DFT results

tetragonal Zr2MoCu [P4/mmm] was studied in DFT-PBEsol, where its lowest ω_opt(Γ) (< 0 if imaginary) equals 100.7 1/cm.
Within EAM (force field), tetragonal FeNiCu2 [P4mm] is found to have a lowest ω_opt(Γ) (< 0 if imaginary) of 125.7 1/cm.
Within PET-OMat-S (machine-learned potential), TiPdNiAu [I-4m2] is found to have a lowest ω_opt(Γ) (< 0 if imaginary) of 141.0 1/cm.
tetragonal SrNi2Ga2 [I4/mmm] was studied in SevenNet-0 (machine-learned potential), where its lowest ω_opt(Γ) (< 0 if imaginary) equals 40.01 1/cm.
Within PET-MAD-S 1.6+D3(BJ) (machine-learned potential), monoclinic In2Ga2S3Se [Cm] is found to have a lowest ω_opt(Γ) (< 0 if imaginary) of 50.30 1/cm.
orthorhombic La3Ni2Si3 [Cmcm] was studied in MACE-MPA-0 (machine-learned potential), where its lowest ω_opt(Γ) (< 0 if imaginary) equals 40.28 1/cm.
Within DFT-PBEsol, tetragonal CaMg5La2 [I4/mmm] is found to have a lowest ω_opt(Γ) (< 0 if imaginary) of 48.29 1/cm.
cubic HfTiMoCo [F-43m] was studied in DFT-PBEsol, where its lowest ω_opt(Γ) (< 0 if imaginary) equals 179.0 1/cm.
orthorhombic Zr4Co [Ibam] was studied in DFT-PBEsol, where its lowest ω_opt(Γ) (< 0 if imaginary) equals 52.04 1/cm.
rhombohedral Rh4Cu [R-3m] was studied in DFT-PBEsol, where its lowest ω_opt(Γ) (< 0 if imaginary) equals 78.75 1/cm.
MgCu2Se2 [R-3m] was studied in DFT-PBEsol, where its lowest ω_opt(Γ) (< 0 if imaginary) equals 64.28 1/cm.
Within DFT-PBEsol, orthorhombic Hf2TiMoN2 [Amm2] is found to have a lowest ω_opt(Γ) (< 0 if imaginary) of -36.52 1/cm.